compound & space group & method & result & lab value \\
\hline
YNiF5 & C2/c & r2SCAN+U & density ρ 4.03 g/cm³; energy relative to competing phases 69 meV per atom & - \\
Sm2NiPtO6 & P21/c & r2SCAN+U & density ρ 9.09 g/cm³; energy relative to competing phases -15 meV per atom & - \\
Sr14Nb6O29 & P1 & r2SCAN+rVV10 & density ρ 4.95 g/cm³; energy relative to competing phases 60 meV per atom; cohesion energy 6.23 eV/atom & - \\
orthorhombic Cu2ZnGeS4 & - & r2SCAN+rVV10 & density ρ 4.46 g/cm³; energy relative to competing phases 6 meV per atom; cohesion energy 3.85 eV/atom & density 4.346 g/cm³ (wurtz-stannite, 300 K, X-ray) \\
Nb$_{6}$Mo$_{5}$Pt & #71 & r2SCAN meta-GGA & density ρ 10.24 g/cm³; energy relative to competing phases 4 meV per atom; cohesion energy 6.27 eV/atom; total density of states (TDOS) at E$_{F}$ 0.47 per eV per atom & - \\
trigonal Li$_{2}$ZrF$_{6}$ & - & rev-vdW-DF2 & density ρ 3.61 g/cm³; energy relative to competing phases -20 meV per atom & - \\
AgZnGaS$_{3}$ & #122 & r2SCAN meta-GGA & density ρ 4.51 g/cm³; energy relative to competing phases 17 meV per atom; cohesion energy 3.41 eV/atom & - \\
Cd$_{2}$Sn$_{2}$AsP$_{3}$ & #5 & r2SCAN meta-GGA & density ρ 4.99 g/cm³; energy relative to competing phases 2 meV per atom; cohesion energy 2.89 eV/atom & - \\
B2 LuZn & Pm-3m & r2SCAN meta-GGA & density ρ 9.63 g/cm³; energy relative to competing phases -66 meV per atom; cohesion energy 3.28 eV/atom; total density of states (TDOS) at E$_{F}$ 0.626 per eV per atom & - \\
Cu$_{3}$BS$_{4}$ & #121 & r2SCAN meta-GGA & density ρ 4.37 g/cm³; energy relative to competing phases -18 meV per atom; cohesion energy 4.10 eV/atom; total density of states (TDOS) at E$_{F}$ 0.59 per eV per atom & - \\
YTeSe & #12 & r2SCAN+rVV10 & density ρ 5.33 g/cm³; energy relative to competing phases 70 meV per atom; cohesion energy 4.81 eV/atom & - \\
Ga$_{2}$AlN$_{3}$ & #36 & r2SCAN+D4 & density ρ 5.26 g/cm³; energy relative to competing phases 1 meV per atom & - \\
Sr4CdTl3 & I4/mmm & r2SCAN+rVV10 & density ρ 6.82 g/cm³; energy relative to competing phases -2 meV per atom; cohesion energy 2.50 eV/atom; total density of states (TDOS) at E$_{F}$ 0.42 per eV per atom & - \\
Dy$_{2}$MnPtO$_{6}$ & #14 & r2SCAN+U & density ρ 9.42 g/cm³; energy relative to competing phases 86 meV per atom & - \\
V$_{6}$AuGa & #200 & r2SCAN meta-GGA & density ρ 8.36 g/cm³; energy relative to competing phases 16 meV per atom; cohesion energy 4.47 eV/atom; total density of states (TDOS) at E$_{F}$ 1.13 per eV per atom & - \\
Sc$_{2}$ZrN$_{3}$ & #71 & GGA-PBEsol & density ρ 5.45 g/cm³; energy relative to competing phases -2 meV per atom; total density of states (TDOS) at E$_{F}$ 0.19 per eV per atom & - \\
Sr$_{5}$As$_{3}$Cl & #193 & r2SCAN+rVV10 & density ρ 4.50 g/cm³; energy relative to competing phases -4 meV per atom; cohesion energy 3.91 eV/atom & - \\
Nb$_{4}$GaC$_{3}$ & #194 & r2SCAN+rVV10 & density ρ 7.74 g/cm³; energy relative to competing phases -15 meV per atom; cohesion energy 7.34 eV/atom; total density of states (TDOS) at E$_{F}$ 0.28 per eV per atom & - \\
Cd5SeS4 & Cmc21 & r2SCAN+rVV10 & density ρ 4.98 g/cm³; energy relative to competing phases 2 meV per atom; cohesion energy 2.94 eV/atom & - \\
Lu2Si2O7 & C2/m & r2SCAN meta-GGA & density ρ 6.24 g/cm³; energy relative to competing phases -20 meV per atom; cohesion energy 6.93 eV/atom & density 6.23 g/cm³ (thortveitite type, monoclinic) \\
CaTe & F-43m & r2SCAN meta-GGA & density ρ 3.14 g/cm³; energy relative to competing phases 282 meV per atom; cohesion energy 3.82 eV/atom & CaTe (B1, Fm-3m): density 4.33 g/cm³; CaTe (Fm-3m): cohesive energy 662 kJ/mol (heats of formation) \\
Y3Cu5 & Cmcm & r2SCAN meta-GGA & density ρ 6.47 g/cm³; energy relative to competing phases 6 meV per atom; cohesion energy 4.22 eV/atom; total density of states (TDOS) at E$_{F}$ 0.62 per eV per atom & - \\
Cs$_{3}$SnTe$_{3}$ & #15 & r2SCAN+rVV10 & density ρ 4.67 g/cm³; energy relative to competing phases -102 meV per atom; cohesion energy 2.97 eV/atom & Cs3SnTe3 (monoclinic): density 4.695 g/cm³ (single crystal, 223 K, calculated from lattice parameters, X-ray) \\
γ-MoC & P-6m2 & r2SCAN+rVV10 & density ρ 8.71 g/cm³; energy relative to competing phases -79 meV per atom; cohesion energy 7.04 eV/atom; total density of states (TDOS) at E$_{F}$ 0.19 per eV per atom & density 8.774 g/cm³ (WC type, 298 K, theoretical, from lattice constants) \\